CsSnBi [C222_1, orthorhombic] by r2SCANh -> volume 43.7 Å³ per atom
Hf3NbN4 [Pm-3m] by DFT-r2SCAN -> formation energy -1.72 eV per atom
ScSe2 [C2/m, monoclinic] by Boltzmann equation in r2SCAN -> share of the lattice thermal conductivity that is tunnelling between modes at 300 K by the Boltzmann equation in r2SCAN 2.21 %, ratio of the best direction's lattice thermal conductivity to the worst's at 300 K by the Boltzmann equation in r2SCAN 2.73, lattice thermal conductivity in its worst direction at 300 K by the Boltzmann equation in r2SCAN 2.80 W/(m K), mean width of the phonons, as a share of their frequency, in r2SCAN at 300 K 1.5 %, mean lattice thermal conductivity in r2SCAN at 300 K 5.76 W/(m K)
Rb4SnO4 [P21/c], (001) surface by DFT-r2SCAN -> surface energy 0.28 J/m²
AlSbO4 [Cmm2, orthorhombic], gap: G0W0, wavelength: 589, thickness: 500 by an independent-particle absorption spectrum (r2SCAN, shifted to G0W0's gap) -> computed height of the onset of absorption above the band gap 2.29 eV, refractive index at 589 nm 1.84, birefringence at 589 nm 0.079
FeSbO3 [Pnma, orthorhombic] by r2SCAN+U -> density 6.36 g/cm³, energy above competing phases 184 meV/atom
Li18ZnNi3Mn4(CO3)8F18 [P-1, triclinic] by DFT-r2SCAN -> density 3.45 g/cm³, energy above competing phases 33 meV/atom, cohesive energy 4.96 eV/atom
TiNbS3 [P3m1, trigonal] by DFT-r2SCAN (remark: the magnetic order is undecided) -> largest atomic moment 0.64 μB, magnetisation 0.00 T, size of the spin polarisation at Fermi level 0.00 %, lead of parallel spins over the best other order 0.0 meV per magnetic atom
ErLuO2(O2) [Cm, monoclinic] by DFT-r2SCAN (remark: 4f moments left out) -> magnetic moment 0.00 μB per atom
Li2Ca3NiO6 [C2/m, monoclinic] by DFT-HSE06 -> computed band gap 2.44 eV
Ag2HgSnTe2Se2 [C2], (110) surface by r2SCAN+rVV10 -> surface energy 0.37 J/m²
La8Ga7Si9 [P-6m2, hexagonal] by r2SCAN+rVV10 -> magnetic moment 0.00 μB per atom
TlGa3Al4I16 [P2, monoclinic] by HSEsol -> volume 39.3 Å³ per atom
GeAs2Te2Se2 [R-3m, rhombohedral] by r2SCAN+D4 -> density 5.95 g/cm³, energy above competing phases 54 meV/atom
TaCoSi [Pnma, orthorhombic] by r2SCAN, harmonic -> lowest optical phonon at Γ (negative if imaginary) by r2SCAN 116 cm⁻¹, highest phonon at Γ without the LO shift by r2SCAN 454 cm⁻¹, lowest phonon among the waves that double the cell (negative if imaginary) by r2SCAN 82 cm⁻¹, most imaginary phonon (negative, or 0 if there is none) by r2SCAN 0 cm⁻¹, top of the phonon spectrum by r2SCAN 462 cm⁻¹, mean phonon frequency by r2SCAN 261 cm⁻¹
ScHfB4 [P6/mmm, hexagonal] by DFT-r2SCAN -> density 7.41 g/cm³, energy above competing phases 7 meV/atom, cohesive energy 6.85 eV/atom, states at Fermi level 0.20 per eV per atom
ScPtZn [Cmcm, orthorhombic] by DFT-r2SCAN -> volume 17.1 Å³ per atom
CuAu-I ordered InGaAs2 [P-4m2, tetragonal] by r2SCAN+rVV10 -> shear modulus 36 GPa, Young's modulus 92 GPa
Sc3Cu3Sb4 [I-43d, cubic] by DFT-r2SCAN -> volume 20.0 Å³ per atom
Ba2VSbO6 [Fm-3m], temperature: 300, grain: 50 by Boltzmann equation in PET-OMat, on a structure that the potential relaxed and DFT didn't -> mean lattice thermal conductivity at 300 K by the Boltzmann equation in a learned potential 5.01 W/(m K), lattice thermal conductivity in its best direction at 300 K by the Boltzmann equation in a learned potential 5.01 W/(m K), lattice thermal conductivity in its worst direction at 300 K by the Boltzmann equation in a learned potential 5.01 W/(m K), ratio of the best direction's lattice thermal conductivity to the worst's at 300 K by the Boltzmann equation in a learned potential 1.00, mean lattice thermal conductivity with one isotope of each element at 300 K by the Boltzmann equation in a learned potential 5.02 W/(m K), mean width of the phonons, as a share of their frequency, at 300 K by the Boltzmann equation in a learned potential 2.90 %
Cu3TaTe3Se [R3m], temperature: 600, bands: hse06, carriers: electrons, doping: 19 by r2SCAN's bands fitted to HSE06's (with spin-orbit coupling) -> band gap of the bands used, in HSE06 with spin-orbit coupling 1.66 eV
epsilon-Bi2O3 by a fit to the RPA's screening (on r2SCAN's bands) -> inverse range of the screening 1.28 Å⁻¹
AgGa3 [R-3m, rhombohedral] by DFT-r2SCAN -> volume 17.4 Å³ per atom
Ga2GeS [I-42d, tetragonal] by DFT-HSE06 -> formation energy -0.36 eV per atom
LaZrN2 [R-3m] by DFT-r2SCAN -> density 7.33 g/cm³, energy above competing phases -17 meV/atom, cohesive energy 6.56 eV/atom, states at Fermi level 0.27 per eV per atom
(010)-oriented WAlB MAB phase surface by DFT-r2SCAN -> surface energy 2.13 J/m²
HgZn2Se3 [Imm2, orthorhombic] by r2SCAN+rVV10 -> shear modulus 23 GPa, Young's modulus 61 GPa
BiGa2O4 [I41/amd], (112) surface by DFT-r2SCAN -> surface energy 0.86 J/m²
CuMg5O6 [C2, monoclinic] by r2SCAN+U (remark: the magnetic order is undecided) -> largest atomic moment 0.66 μB, magnetisation 0.03 T, lead of parallel spins over the best other order -29 meV per magnetic atom
Ga3OCl4 [P-1], (100) surface by r2SCAN+rVV10 -> surface energy 0.14 J/m²
Ca2PbGeTe4 [Cm, monoclinic] by r2SCAN+rVV10 -> bulk modulus 38 GPa
ScHf2Ta3C6 [C2/m, monoclinic] by DFT-r2SCAN -> width of the hyperbolic range of photon energy 0.00 eV, chroma C* 8, lightness L* 64, redness a* -4, yellowness b* -7, least plasma energy over polarisations 5.63 eV